compound, symmetry, system, functional, remark, mean Fermi velocity [10⁵ m/s]
D022 VAl3, -, -, DFT-PBE, -, 2.142
LaIn3, Pm-3m, -, DFT-PBE, doubtful, 5.716
CoAgAl, I4mm, -0.8% uniaxial strain along [001], DFT-r2SCAN, -, 4.696
Al2Cu, P4/mmm, -, RPBE, doubtful, 9.878